Simulation summary

r2SCAN+rVV10 run on Rb4Np3ZrS8 (space group No. 166) finished: net spin moment = 0.00 μB/atom
r²SCAN run on Na3ScTi2Se6 (space group No. 12) finished: net spin moment = 0.00 μB/atom